DFT results

[vdW-DF-cx] CsGaSe3 (space group P2_1/c), (010)-oriented surface, 19.2 Å film: IP = 4.10 eV
[HSE06@PBE] YAgSe2 (space group P3m1), (11-20) surface, 6.2 Å film: IP = 5.56 eV
[HSEsol] Hg2ZnTe3 (space group Imm2), (010)-oriented surface, 13.8 Å film: IP = 5.53 eV
[PBE+D3] 4H-SnS2 (space group P63mc), sheet, 4 layers (remark: doubtful): IP = 6.59 eV; vs experiment: SnS2 (P-3m1): ionisation energy = 6.44 eV (single crystal, 300 K, slight surface contamination, possible band bending, XPS)